Simulation summary

Crystal  Symmetry  Functional  Result
HfTi2Al5  I4/mmm, no. 139  r2SCAN  Hf 5d partial density of states at the Fermi level per eV per Hf atom 0.50; Ti 3d partial density of states at the Fermi level per eV per Ti atom 1.26; Al 3p partial density of states at the Fermi level per eV per Al atom 0.17
LaMnCoP2  I-4m2, no. 119  r2SCAN  La 5d partial density of states at the Fermi level per eV per La atom 0.48; La 4f partial density of states at the Fermi level per eV per La atom 0.097; Mn 3d partial density of states at the Fermi level per eV per Mn atom 0.55; Co 3d partial density of states at the Fermi level per eV per Co atom 0.98; P 3p partial density of states at the Fermi level per eV per P atom 0.19
Ba2TeBr2F  Ibam  r2SCAN+rVV10  Ba 5d partial density of states at the Fermi level per eV per Ba atom 0.048; Te 5s partial density of states at the Fermi level per eV per Te atom 0.014; Te 5p partial density of states at the Fermi level per eV per Te atom 0.89; Br 4p partial density of states at the Fermi level per eV per Br atom 0.004; F 2p partial density of states at the Fermi level per eV per F atom 0.003
Sr2Ag2Al  Fdd2  r2SCAN  Sr 4d partial density of states at the Fermi level per eV per Sr atom 0.88; Ag 4d partial density of states at the Fermi level per eV per Ag atom 0.062; Al 3p partial density of states at the Fermi level per eV per Al atom 1.00
Y3MgC4  Immm, no. 71  r2SCAN  Y 4d partial density of states at the Fermi level per eV per Y atom 0.35; C 2p partial density of states at the Fermi level per eV per C atom 0.28
V3WFe2  P4/mmm  r2SCAN  V 3d partial density of states at the Fermi level per eV per V atom 0.80; W 5d partial density of states at the Fermi level per eV per W atom 0.39; Fe 3d partial density of states at the Fermi level per eV per Fe atom 0.41
Mg3Ag6In2  C2/m, no. 12  r2SCAN  Ag 4d partial density of states at the Fermi level per eV per Ag atom 0.039; In 5s partial density of states at the Fermi level per eV per In atom 0.072; In 5p partial density of states at the Fermi level per eV per In atom 0.65
Ca5Sn3  I4/mcm, no. 140  r2SCAN  Ca 3d partial density of states at the Fermi level per eV per Ca atom 0.17; Sn 5s partial density of states at the Fermi level per eV per Sn atom 0.002; Sn 5p partial density of states at the Fermi level per eV per Sn atom 0.33
CaRu2B6  Immm, no. 71  r2SCAN  Ca 3d partial density of states at the Fermi level per eV per Ca atom 0.12; Ru 4d partial density of states at the Fermi level per eV per Ru atom 0.96; B 2p partial density of states at the Fermi level per eV per B atom 0.19
CaPtZn  P63/mmc, no. 194  r2SCAN  Ca 3d partial density of states at the Fermi level per eV per Ca atom 0.26; Pt 5d partial density of states at the Fermi level per eV per Pt atom 0.15; Zn 3d partial density of states at the Fermi level per eV per Zn atom 0.008
BaCaNi  C2/m  r2SCAN+rVV10  Ba 5d partial density of states at the Fermi level per eV per Ba atom 0.83; Ca 3d partial density of states at the Fermi level per eV per Ca atom 0.40; Ni 3d partial density of states at the Fermi level per eV per Ni atom 0.59
Sr4Pt3Bi8  P-4m2, no. 115  r2SCAN+rVV10  Sr 4d partial density of states at the Fermi level per eV per Sr atom 0.39; Pt 5d partial density of states at the Fermi level per eV per Pt atom 0.39; Bi 6s partial density of states at the Fermi level per eV per Bi atom 0.022; Bi 6p partial density of states at the Fermi level per eV per Bi atom 0.60
Rh2IrCu  P4/mmm  r2SCAN  Rh 4d partial density of states at the Fermi level per eV per Rh atom 0.81; Ir 5d partial density of states at the Fermi level per eV per Ir atom 0.98; Cu 3d partial density of states at the Fermi level per eV per Cu atom 0.26
La6OsPt2Cl3  C2/m  r2SCAN+rVV10  La 5d partial density of states at the Fermi level per eV per La atom 0.85; La 4f partial density of states at the Fermi level per eV per La atom 0.10; Os 5d partial density of states at the Fermi level per eV per Os atom 0.059; Pt 5d partial density of states at the Fermi level per eV per Pt atom 0.053; Cl 3p partial density of states at the Fermi level per eV per Cl atom 0.032
SrMgCu2Ge2  P-3m1, no. 164  r2SCAN  Sr 4d partial density of states at the Fermi level per eV per Sr atom 0.49; Cu 3d partial density of states at the Fermi level per eV per Cu atom 0.15; Ge 4s partial density of states at the Fermi level per eV per Ge atom 0.021; Ge 4p partial density of states at the Fermi level per eV per Ge atom 0.66
Sr2Pd3AsP2  Immm, no. 71  r2SCAN  Sr 4d partial density of states at the Fermi level per eV per Sr atom 0.18; Pd 4d partial density of states at the Fermi level per eV per Pd atom 0.30; As 4s partial density of states at the Fermi level per eV per As atom 0.017; As 4p partial density of states at the Fermi level per eV per As atom 0.36; P 3p partial density of states at the Fermi level per eV per P atom 0.30